Computed values

B3LYP-D4/C-PCM with no outer waters predicts that aqueous [Zn(C4H4O5)(H2O)5] (octahedral, singlet, ligand bound by 1 carboxyl O, protonated at alcohol O; ligand, in any protonation state: L-malate) has an O–H bond length for the most positively charged H of 0.971 Å, a zero-point energy of 552.6 kJ mol⁻¹ and a coordination number of zinc of 6. B3LYP-D4/C-PCM with no outer waters predicts that the aqueous [Cu(C2H6O2)(H2O)5]²⁺ ion (octahedral, doublet, ligand bound by 1 alcohol OH, protonated at alcohol O and coordinated alcohol O; ligand, in any protonation state: ethylene glycol) has an O–H bond length for the most positively charged H of 0.973 Å, a zero-point energy of 556.4 kJ mol⁻¹ and a coordination number of copper of 6. B3LYP-D4/C-PCM with no outer waters predicts that the aqueous [La(H3SiO4)(H2O)7]²⁺ ion (square antiprismatic, singlet, ligand bound by 1 O, protonated at O ×3; ligand, in any protonation state: silicate) has an O–H bond length for the most positively charged H of 0.970 Å, a zero-point energy of 557.4 kJ mol⁻¹ and a coordination number of lanthanum of 8. B3LYP-D4/C-PCM with no outer waters predicts that [Si(C2H4NO2)(OH)4]− in water (trigonal bipyramidal, singlet, ligand bound by 1 amine N; ligand, in any protonation state: glycinate) has an O–H bond length for the most positively charged H of 0.968 Å, a zero-point energy of 338.2 kJ mol⁻¹ and a coordination number of silicon of 5. B3LYP-D4/C-PCM with no outer waters gives aqueous [Ga(CH3N5)2(OH)2(H2O)2]⁺ (octahedral, singlet, ligand bound by 2 ring N, protonated at ring N ×2; ligand, in any protonation state: 5-aminotetrazolate) an O–H bond length for the most positively charged H of 0.971 Å, a zero-point energy of 543.7 kJ mol⁻¹ and a coordination number of gallium of 6. B3LYP-D4/C-PCM with no outer waters gives [TeO(OH)2(H2O)]⁰(aq) (seesaw, singlet) an O–H bond length for the most positively charged H of 0.972 Å, a zero-point energy of 134.7 kJ mol⁻¹ and a coordination number of tellurium of 4. B3LYP-D4/C-PCM with no outer waters predicts that [Ga(C2H8N2)(H2O)4]³⁺ in aqueous solution (octahedral, singlet, ligand bound by 2 amine N; ligand, in any protonation state: ethylenediamine) has an O–H bond length for the most positively charged H of 0.974 Å, a zero-point energy of 572.6 kJ mol⁻¹ and a coordination number of gallium of 6. B3LYP-D4/C-PCM with no outer waters predicts that aqueous [SbF2(OH)3]²⁻ (roughly square pyramidal, singlet) has an O–H bond length for the most positively charged H of 0.973 Å, a zero-point energy of 105.2 kJ mol⁻¹ and a coordination number of antimony of 5. B3LYP-D4/C-PCM with no outer waters gives aqueous [InI(H2O)5]²⁺ (octahedral, singlet) an O–H bond length for the most positively charged H of 0.974 Å, a zero-point energy of 327.4 kJ mol⁻¹ and a coordination number of indium of 6. B3LYP-D4/C-PCM with no outer waters predicts that the aqueous [Fe(C2H8N2)(OH)(H2O)3]²⁺ ion (octahedral, sextet, ligand bound by 2 amine N; ligand, in any protonation state: ethylenediamine) has an O–H bond length for the most positively charged H of 0.972 Å, a zero-point energy of 529.6 kJ mol⁻¹ and a coordination number of iron of 6. B3LYP-D4/C-PCM with no outer waters gives the aqueous [Ti(SO4)(H2O)5]²⁺ ion (pentagonal bipyramidal, singlet, ligand bound by 2 sulfuryl O; ligand, in any protonation state: sulfate) an O–H bond length for the most positively charged H of 0.975 Å, a zero-point energy of 378.9 kJ mol⁻¹ and a coordination number of titanium of 7. B3LYP-D4/C-PCM with no outer waters gives [Cu(C2H3O2)(OH)(H2O)3]⁰(aq) (square pyramidal, doublet, ligand bound by 1 carboxyl O; ligand, in any protonation state: acetate) an O–H bond length for the most positively charged H of 0.971 Å, a zero-point energy of 356.7 kJ mol⁻¹ and a coordination number of copper of 5.